r²SCAN + transition-state theory with r²SCAN vibrations gives Mo3Si (Pm-3n, #223) (at stoichiometry) (remark: this method missed its lab check on diffusion in compounds; a lower path may exist) an Ea of the formula-unit net-transport diffusivity (not tracer) at 300 °C of 5.44 eV, a log10 D of whole formula units (D in cm²/s, net transport, not tracer) at 100 °C of -72.2, a log10 D of whole formula units (D in cm²/s, net transport, not tracer) at 300 °C of -46.5, a log10 D of whole formula units (D in cm²/s, net transport, not tracer) at 400 °C of -39.4, an Arrhenius prefactor of the formula-unit diffusivity for net mass transport, non-tracer of 20 cm²/s and a ΔV* for diffusion of whole formula units (net transport, not tracer) of 0.97 atomic volumes.